Computed values

MoSeS [P$\bar{3}$m1, #164], +1.2% biaxial strain in the (0001) plane by GW (G₀W₀@LDA) → calculated direct gap E$_g$,dir 1.863 eV